First-principles data

| formula | symmetry | system | method | remark | result |
|---|---|---|---|---|---|
| layered hexagonal GaN alloyed with Ca and Zr (4.17% and 4.17% of the cation sublattice, respectively), flat layers imposed | - | fully relaxed, single Ga44Ca2Zr2N48 SQS | LDA | not checked against measurements | energy relative to the wurtzite phase 400.8 meV per formula unit |
| otherwise H-saturated Si(001)(2×1) containing SB steps without rebonding | - | reaction SiH2CH3* + H* → SiH2* + CH4(g) (elimination from an adsorbed fragment; the group's CH3 leaves with the other site's H) at two neighbouring atoms of a step's edge (Si-SiH2CH3 and Si-H), in-plane supercell area 4.73 nm² | transition-state theory on HSE06-D3(BJ)//r2SCAN+rVV10 with a ωB97M-V cluster correction | not checked against measurements | log10 of the rate constant of crossing the barrier in s⁻¹ (400 °C) -10.1; log10 of the rate constant of crossing the barrier in s⁻¹ (600 °C) -4.8; log10 of the rate constant of crossing the barrier in s⁻¹ (800 °C) -1.6; log10 of the rate constant of crossing the barrier in s⁻¹ (1000 °C) 0.7 |
| bare Co(0001) | - | surface Co atom (bonded to 9 Co, and to As of the adsorbate; level with the adsorbate-free surface's top heavy atom; one of 2 alike) beside reacted AsH3 (split into As (on Co) and 3 × H (on Co)), coverage 1.19 per nm² | r2SCAN+rVV10 | other products may be lower | shortest bond length Co-Co 2.40 Å; longest bond length Co-Co 2.57 Å; bond length Co-As (to the adsorbate) 2.29 Å |
| the gas-phase dissociation SnCl3(O2CH)⁺ (rearranged) → SnCl3⁺ + O2CH | - | - | ωB97M-V//ωB97X-D3(BJ) | not checked against measurements | dissociation energy at 0 K 1.80 eV |
| InGaZnO4 (amorphous, low density, 5.24 g/cm³) | - | Ga atom (bonded to 4 O; 3.08 Å from the defect) at an O vacancy holding one H (charge +1; as H on metal; the missing O was bonded to 2 Ga and 1 Zn; nearest metals Ga at 1.9 Å, Zn at 2.7 Å, Ga at 3.1 Å, Zn at 3.2 Å and Ga at 3.3 Å) | LAK on r2SCAN geometries | such values missed their lab check; a learned potential made the glass | quadrupole coupling C_Q of ⁷¹Ga -20.6 MHz |
| HfO2:Al (Pca2₁, 6.25% cation-site substitution, 1.56% of O sites vacant for charge balance) | - | (111) film with εxx = εyy = +1% in the film plane, one Hf30Al2O63 SQS supercell, homogeneous reversal, former spacer layers carrying the polarization afterwards and former polar layers acting as spacers | r2SCAN | not checked against measurements | switching barrier 41.9 meV per formula unit; energy of the reversed state relative to the start, with the dopants left in place 24.1 meV per formula unit; spontaneous polarization (half the charge switched along c) 39.4 μC/cm² |
| c-indium oxide | - | diffusion of interstitial gallium, path: the lowest for long-range travel, charge +3 | HSE06 | not checked against measurements | migration barrier 1.15 eV |
| elementary step CH3C(CH2)CH3* + * → CH3C(CH2)CH2* + H* on W(110) | - | - | harmonic transition-state theory on RPBE//rev-vdW-DF2 | - | log10 of the forward rate constant in s⁻¹ (200 °C) 7.8; log10 of the forward rate constant in s⁻¹ (300 °C) 8.7; log10 of the forward rate constant in s⁻¹ (400 °C) 9.4; log10 of the backward rate constant in s⁻¹ (300 °C, per site at unit coverages) 1.2; log10 of the reaction probability per collision from the gas (300 °C) -4.5 |
| amorphous oxide of In and Zn in the atomic ratio 5:1 | - | In atom (neighbours O at 2.12, 2.15, 2.16, 2.20, 2.25 and 2.49 Å; nearest metal Zn at 3.04 Å; 5.0 Å from the defect) at an O vacancy (charge +1; the missing O was bonded to 3 In; nearest metals In at 2.1 Å, In at 2.5 Å, In at 2.6 Å, In at 3.1 Å and In at 3.3 Å) | r2SCAN | a learned potential made the glass; it may ionize in a larger cell; this form is never the stable one in HSE06 | net s spin on the atom (in its PAW sphere) 0.004 electrons; net p spin on the atom (in its PAW sphere) 0.000 electrons; net d spin on the atom (in its PAW sphere) 0.000 electrons |
| rutile TiO2 with 2 Ti replaced by Al and 1 oxygen vacancy in a supercell of 8 formula units | - | epitaxial (100) film at a biaxial strain of +1%, most stable of the arrangements tested, P1 structure | r2SCAN+rVV10 | not checked against measurements | mean bond length of Al 1.879 Å; shortest bond of Al 1.786 Å; effective coordination number of Al 5.4; largest displacement of Al from its ideal site 0.29 Å; mean bond length of Ti 1.931 Å; shortest bond of Ti 1.755 Å |
| parallel bilayer of HfSe2 on GaSe midway between AbbA BcA and AbbA CaB stacking | - | bottom-up stacking notation, uppercase anions, strained into a commensurate 1×1 cell | HSE06-D3(BJ) on r2SCAN+rVV10 geometries | not checked against measurements | electrostatic potential step (vacuum above minus below) -12.5 mV |
| a-SiO2 with an OH site density of 4.1 sites/nm² | - | bis(ethylcyclopentadienyl)ruthenium adsorbed on a full inhibitor layer of pivalic acid (bound by tBuCOOH + OH* → C5H9O2* + H2O; 2.8 per nm²), 1.45 nm² supercell, gas pressure 10 Pa | transition-state theory on ωB97M-V//r2SCAN+rVV10 | not checked against measurements; one patch of a glass that a learned potential made; the slab has a lower form; with estimated vibrations | log10 of the equilibrium fractional coverage by the intact molecule, ignoring reactions (250 °C) -7.4 |
| hydroxylated (-111) surface of monoclinic ZrO2, bearing 4.5 bridging OH groups per square nanometre | - | reaction O-Hf(NEtMe)3* + H2O → O-Hf(NEtMe)2(OH)* + HNEtMe (co-reactant's ligand exchange; following O-H* + Hf(NEtMe)4 → O-Hf(NEtMe)3* + HNEtMe; the grafted Hf is bonded to two O of the surface), in-plane supercell area 1.33 nm² | r2SCAN+rVV10 | - | Bader charge of the reacting Hf atom at the transition state 2.56 e; Bader charge of the reacting N atom at the transition state -1.25 e; Bader charge of the reacting O atom at the transition state -1.23 e; Bader charge of the reacting H atom at the transition state 0.56 e |
| gas-phase reaction Al(CH3CH(CH3)O)(CH3)2 + cyclo[OSiH2OSiH2OSiH2] → Al(OSiH2OSiH2OSiH2CH3)(CH3CH(CH3)O)(CH3) | - | second reactant: a molecular model of a siloxane ring of three Si; surface modeled: silica | transition-state theory with Eckart tunneling on r2SCAN-D4//ωB97X-D3(BJ) | not checked against measurements | log10 of the rate constant in cm³ molecule⁻¹ s⁻¹ (100 °C, high-pressure limit) -20.3; log10 of the rate constant in cm³ molecule⁻¹ s⁻¹ (200 °C, high-pressure limit) -19.5; log10 of the rate constant in cm³ molecule⁻¹ s⁻¹ (300 °C, high-pressure limit) -18.9; log10 of the rate constant in cm³ molecule⁻¹ s⁻¹ (400 °C, high-pressure limit) -18.5 |
| interstitial B at the (211) twin boundary in θ-CuAl2 | - | A = 0.74 nm² per solute | r2SCAN | not checked against measurements | segregation energy from an interstitial site in bulk CuAl2 (negative if bound) (most stable site) -0.62 eV |
| reaction Hf(NH3)CpCl2* → Hf(NH3)CpCl* + Cl* on Hf/N-terminated HfN(100) | - | - | r2SCAN+rVV10//rev-vdW-DF2 | the same calculation in rev-vdW-DF2 missed its lab check; the program warned about an electronic state | activation barrier from the adsorbed reactant 0.35 eV |
| the reaction Mo(N(CH3)2)2* → Mo(N(CH3)2)* + N(CH3)2* on Mo(110) | - | - | harmonic transition-state theory on optB88-vdW//rev-vdW-DF2 | the same calculation in rev-vdW-DF2 missed its lab check on barriers | log10 of the forward rate constant in s⁻¹ (200 °C) 2.9; log10 of the forward rate constant in s⁻¹ (300 °C) 4.7; log10 of the forward rate constant in s⁻¹ (400 °C) 6.0; log10 of the backward rate constant in s⁻¹ (300 °C, per site at unit coverages) 9.3 |
| H–Ru pair (neutral atoms, isolated) | - | for the lowest state found, signed by the polarity of the ruthenium end | scalar-relativistic r2SCAN | - | dipole moment (0.05 Å apart) 0.30 D; dipole moment (0.07 Å apart) 0.27 D; dipole moment (0.1 Å apart) 0.27 D; dipole moment (0.125 Å apart) 0.30 D; dipole moment (0.15 Å apart) 0.32 D; dipole moment (0.2 Å apart) 0.34 D |
| rhodium silicide | P2_13 | unsupported Ø 1.06 nm nanowire with [100] axial orientation, made, 32-atom Rh16Si16 repeat unit, axial transport at 300 K | PBEsol + non-self-consistent spin-orbit coupling on rescaled r2SCAN geometries | not checked against measurements | ballistic conductance (Fermi level shifted by -0.2 eV) 2.60 G₀; ballistic conductance (Fermi level shifted by -0.1 eV) 2.44 G₀; ballistic conductance (Fermi level shifted by +0.1 eV) 2.31 G₀; ballistic conductance (Fermi level shifted by +0.2 eV) 2.27 G₀ |
| [Ru(NH3)3(H2O)3]3+ (solvent: water) | - | octahedral, S = 1/2 | ωB97M-V/SMD//B3LYP-D4 with no outer waters | - | lowest Wiberg bond order from Ru to ammonia 0.49; highest Wiberg bond order from Ru to ammonia 0.50; lowest Wiberg bond order from Ru to water 0.30; highest Wiberg bond order from Ru to water 0.33 |
| the reaction CH2C(CH2)CH2O* + O* → CH2C(CH2)CHO* + OH* on Ru(0001) | - | - | optB88-vdW//rev-vdW-DF2 | not checked against measurements | reaction energy (each species adsorbed separately) 0.27 eV |
| a-In–Ga–Zn–O with cation ratio In:Ga:Zn = 1:3:6 | - | O atom (bonded to 2 In and 1 Zn; 3.27 Å from the defect) at an O vacancy holding two H (charge 0; as two H on metals; the missing O was bonded to 1 In, 1 Ga and 1 Zn; nearest metals Ga at 2.2 Å, Zn at 2.2 Å, In at 2.3 Å, Zn at 3.3 Å and Zn at 3.5 Å) | r2SCAN | not checked against measurements; a learned potential made the glass; with the core hole its sign may differ | initial-state O 1s binding-energy shift (relative to its element's mean in the defect-free film) -0.50 eV; initial-state O 1s binding-energy shift (relative to the same atom without the defect) -0.06 eV |
| the gas-phase dissociative electron attachment e⁻ + SnO(OH) → SnO + OH⁻ | - | - | PBE0-D3(BJ)//ωB97X-D3(BJ) | not checked against measurements | thermochemical threshold energy at 0 K 0.42 eV |
| bare TiN(100) surface | - | ordered monolayer of the carboxylic acid C13H26O2 (R-COOH → RCOO* + ½ H2, R = dodecyl), areal density 3.74 nm⁻², 1-molecule supercell | r2SCAN+rVV10 on rev-vdW-DF2 geometries | not checked against measurements | reaction energy per molecule (from the uncoated surface and the gas, negative if favourable) -3.48 eV; work function of the uncoated surface 2.80 eV |
| C interstitial at SiO2/4H-SiC interfaces on the two polar faces | - | 2.2 Å from the C-face 4H-SiC (000-1) interface (interface 2) into the amorphous SiO2, (2 O + 1 Si) bonded at q = +2, (1 O + 2 Si) bonded at q = -2 | HSE06 | one site in one model; a metastable level; includes a wider rearrangement of the stack; this method missed its lab check | transition level above valence band of amorphous SiO2 (+1/0) 2.95 eV; transition level below conduction band of amorphous SiO2 (+1/0) 4.52 eV |
| zinc- and titanium-codoped wurtzite GaN, with 16.7% and 16.7% of cation sites occupied, respectively | - | (0001) film, -2% biaxial strain, one Ga32Zn8Ti8N48 SQS | r2SCAN+rVV10 | - | mean Bader charge of Ga 1.67 e; mean Bader charge of Zn 1.12 e; mean Bader charge of Ti 2.03 e; mean Bader charge of N -1.64 e |
| HfZrO4 | Pc | C on O's site next to a vacancy of O, polar orthorhombic phase, Hf and Zr in alternate (001) planes, charge -1, spin 1/2, on the O site with 1 Hf and 2 Zr at a mean 2.11 Å and the O site with 2 Hf and 2 Zr at a mean 2.19 Å, about C1 symmetry, nucleus: O with 2 Zr at 2.06 to 2.20 Å and 1 Hf at 2.09 Å, 3.73 Å from the atom with the most spin | HSE06 | this charge is never the stable one | principal ¹⁷O hyperfine value (smallest in size) -4.92 MHz; principal ¹⁷O hyperfine value (middle in size) -5.01 MHz; principal ¹⁷O hyperfine value (largest in size) -12.3 MHz; core-polarization part of the isotropic ¹⁷O hyperfine coupling 1.66 MHz |
| amorphous Ga2O3 (a-Ga2O3) | - | O atom (bonded to 3 Ga; 3.73 Å from the defect) at interstitial H (charge -1; as a hydroxyl; nearest metals Ga at 2.4 Å, Ga at 2.5 Å, Ga at 2.5 Å, Ga at 2.6 Å and Ga at 2.7 Å) | r2SCAN | such values missed their lab check; a learned potential made the glass; metals trap two of the electrons, and in HSE06 such forms are almost never as stable as charge +1; includes a lasting rearrangement of the glass | quadrupole coupling C_Q of ¹⁷O 5.09 MHz; field-gradient asymmetry η 0.67 |
| 4H-SiC (P63mc) with Ge on 0.781% of the C sites (3.8×10²⁰ cm⁻³) | - | periodic array of neutral dopants, site beside 4 Si (quasi-cubic), at the undoped r2SCAN lattice, site symmetry 3m, no spin-orbit coupling | LAK on r2SCAN geometries | not checked against measurements; another form is close in energy, and other methods may prefer it; the valence band edge is ill-defined | shift on doping of the lowest level into which the valence band edge splits -0.068 eV; spectral weight of the lowest level into which the valence band edge splits 76 %; shift on doping of the second-lowest level into which the valence band edge splits 0.447 eV; spectral weight of the second-lowest level into which the valence band edge splits 19 % |
| (001)Si/Si3N4 structure | - | Si atom (bonded to 3 N at 1.69 to 1.78 Å and 1 Si at 2.31 Å; 2.5 Å from the defect's centre; 1.2 Å into the amorphous Si3N4 from the interface) at an N vacancy (charge -1; 3.3 Å into the amorphous Si3N4 from the interface) in a stack | r2SCAN ΔSCF on HSE06 geometries | atoms' shifts narrowly missed their lab check; one small model of the interface; the frozen core made Si's shifts 12% too large in test molecules; includes this model's interface dipole | core-level Si 2p binding-energy shift (relative to the mean line inside the Si without the defect) 0.97 eV |
| Ca-Mg-Pb compound CaMgPb | Pnma | r²SCAN meta-GGA geometry, axes labelled c, a, b from longest to shortest | LAK | its Fermi surface is small, so slight doping could change this greatly | ballistic conductance per area (across the (111) plane) 0.0459 ×10¹⁵ S/m² |
| monoclinic HfO2(-111) hydroxylated to 2.3 bridged and 2.3 terminal OH groups/nm² | - | C atom (in C3H9HfO3; bonded to 3 H and O; one of 3 alike) of the adsorbed product of the step O-H* + Hf(OMe)4 → O-Hf(OMe)3* + MeOH, adsorbed at a surface density of 0.76 × 10¹⁴ per cm² | r2SCAN+rVV10 | the product may have lower forms | shortest bond length C-H 1.09 Å; longest bond length C-H 1.10 Å; bond length C-O 1.39 Å; height above the adsorbate-free surface's top heavy atom 4.1 Å |